DFT results

[DD-PBE0 + transition-state theory with r2SCAN prefactors] H interstitial in amorphous InGaZnO₄ (cooling rate 270 K/ps), mean over samples (remark: a learned potential made the glass; the activation energy is too high, to judge by measurements): log10 of the defect diffusion coefficient in cm²/s at 100 °C, with the Fermi level at the CBM and trapping at charge -1 = -20.8